Calculated properties

1. skutterudite LaPt4Ge12, neutral H interstitial, 34-atom cell, chemical potentials of the pure elements: r2SCAN+SOC (remark: doubtful: it includes the strain energy of another functional's geometry) defect formation enthalpy ΔHf 0.31 eV
2. MgTi2FeIr2Ga2 (space group P-4m2), neutral Fe-on-Mg antisite, 32-atom cell, from the pure elements: r2SCAN defect formation enthalpy ΔHf 0.26 eV
3. orthorhombic NbTi5Si6 (space group Immm), neutral N interstitial, 24-atom cell, chemical potentials of the pure elements: MACE-MPA-0 (machine-learned potential) defect formation enthalpy ΔHf -0.42 eV
4. La2CdZnAs2O2 (space group P-4m2), neutral La vacancy, 32-atom cell, from the pure elements: HSE06 (remark: doubtful: it includes the strain energy of another functional's geometry) defect formation enthalpy ΔHf 9.07 eV
5. tetragonal RhPdZnGa (space group P4mm), neutral antisite Rh on the Pd sublattice, 32-atom cell, chemical potentials of the pure elements: r2SCAN+D3(BJ)-ATM defect formation enthalpy ΔHf -0.22 eV
6. trigonal Fe2Co3Pt (space group P-3m1), neutral antisite Fe on the Co sublattice (11-fold site), 36-atom cell, chemical potentials of the pure elements: PBEsol defect formation enthalpy ΔHf 0.06 eV
7. In3Ga3Al2As8 (space group R3m), neutral In-on-Ga antisite (site 1 of 3), 64-atom cell, from the pure elements: r2SCAN+D3(BJ)-ATM defect formation enthalpy ΔHf 0.13 eV
8. Lu2Ir2O7 pyrochlore, neutral antisite Lu on the Ir sublattice, 44-atom cell, chemical potentials of the pure elements: r2SCAN+rVV10 defect formation enthalpy ΔHf -6.49 eV
9. orthorhombic ordered V3W0.5Mo0.5 (space group Amm2), neutral H interstitial, 32-atom cell, chemical potentials of the pure elements: HSE06 (remark: doubtful: it includes the strain energy of another functional's geometry) defect formation enthalpy ΔHf -0.47 eV
10. triclinic PbCdSnTe3 (space group P1), neutral antisite Pb on the Te sublattice (next to 3 Cd, 2 Pb and 1 Sn), 36-atom cell, chemical potentials of the pure elements: MACE-MPA-0 (machine-learned potential) defect formation enthalpy ΔHf 1.30 eV
11. tetragonal Sn4S5 (space group I4/m), neutral H interstitial, supercell of 36 atoms, under sulfur-rich conditions: r2SCAN defect formation enthalpy ΔHf -0.03 eV
12. monoclinic ferrous pyrophosphate (Fe2P2O7) (space group C2/m), neutral missing O atom (site 1 of 3), 33-atom cell, chemical potentials of the pure elements: mBEEF (remark: doubtful: it includes the strain energy of another functional's geometry) defect formation enthalpy ΔHf 3.75 eV
13. orthorhombic BeZn3S2Se2 (space group Cmm2), neutral missing Zn atom (site 2 of 2), 32-atom cell, chemical potentials of the pure elements: r2SCAN defect formation enthalpy ΔHf 3.98 eV
14. tetragonal VCr3 (space group P4/mmm), neutral missing Cr atom (next to 8 Cr), supercell of 32 atoms, under chromium-rich conditions: LDA (remark: doubtful: it includes the strain energy of another functional's geometry) defect formation enthalpy ΔHf 4.20 eV
15. YCu7O12 (space group Im-3), neutral Cu vacancy (6-fold site), 40-atom cell, from the pure elements: LDA (remark: doubtful: it includes the strain energy of another functional's geometry) defect formation enthalpy ΔHf 4.05 eV
16. monoclinic ordered WS0.25Te1.75 (space group Pm), neutral antisite S on the Te sublattice (site 5 of 7), 24-atom cell, chemical potentials of the pure elements: optB88-vdW (remark: doubtful: it includes the strain energy of another functional's geometry) defect formation enthalpy ΔHf -1.71 eV
17. monoclinic TiNiSi4 (space group C2/m), neutral missing Ni atom, 36-atom cell, chemical potentials of the pure elements: WC (remark: doubtful: it includes the strain energy of another functional's geometry) defect formation enthalpy ΔHf 2.23 eV
18. Mg3RhPt2 (space group P-3m1), neutral Pt-on-Mg antisite (next to 7 Pt and 1 Rh), 48-atom cell, from the pure elements: PBEsol defect formation enthalpy ΔHf 1.78 eV
19. FeTeO3F (space group P21/c), neutral Cu interstitial, 48-atom cell, from the pure elements: r2SCAN+rVV10 (remark: not the ground state; doubtful: it includes the strain energy of another functional's geometry) defect formation enthalpy ΔHf 1.06 eV
20. orthorhombic Pt3Ni3Ge4 (space group Amm2), neutral missing Ni atom (9-fold site), 30-atom cell, chemical potentials of the pure elements: r2SCAN defect formation enthalpy ΔHf 0.86 eV
21. Y2Ga3Al3 (space group R-3m), neutral Y-on-Al antisite, 32-atom cell, from the pure elements: PBEsol defect formation enthalpy ΔHf 0.92 eV
22. trigonal RbAgSiF6 (space group P312), neutral H interstitial, 27-atom cell, chemical potentials of the pure elements: r2SCAN defect formation enthalpy ΔHf 0.85 eV
23. rhombohedral Ba2Pd3In (space group R-3m), neutral missing Pd atom, 24-atom cell, chemical potentials of the pure elements: r2SCAN defect formation enthalpy ΔHf 1.18 eV
24. Ca5Zn2Al (space group Fmmm), neutral Al vacancy, 32-atom cell, from the pure elements: HSE06 (remark: doubtful: it includes the strain energy of another functional's geometry) defect formation enthalpy ΔHf 1.07 eV